{"compound": "Al₃Sc (scandium trialuminide)", "space_group": "Pm3̄m", "system": "carbon trapped by the scandium vacancy, carbon with 4 Al and 1 Sc in its coordination shell", "method": "PBEsol on rescaled r²SCAN geometries", "remark": "not checked against measurements; a site further from the vacancy may bind it more", "binding energy of interstitial C to the vacancy (positive if they attract, without zero-point energy) [eV]": -0.20, "binding energy of interstitial C to the vacancy (positive if they attract, with zero-point energy from r2SCAN) [eV]": -0.19}
{"compound": "Ni₂Al₃", "space_group": "P3̄m1", "system": "carbon trapped by the nickel vacancy, C adjacent to 4 Al", "method": "r2SCAN meta-GGA", "remark": "not checked against measurements", "binding energy of interstitial C to the vacancy (positive if they attract, without zero-point energy) [eV]": 1.11, "binding energy of interstitial C to the vacancy (positive if they attract, with zero-point energy) [eV]": 1.15}
{"compound": "TaN (tantalum nitride)", "space_group": "P6̄m2", "system": "carbon trapped by the tantalum vacancy, C adjacent to 1 N, with N of the host shifted off the regular lattice sites", "method": "r2SCAN meta-GGA", "remark": "not checked against measurements", "binding energy of interstitial C to the vacancy (positive if they attract, without zero-point energy) [eV]": 2.91, "binding energy of interstitial C to the vacancy (positive if they attract, with zero-point energy) [eV]": 2.94}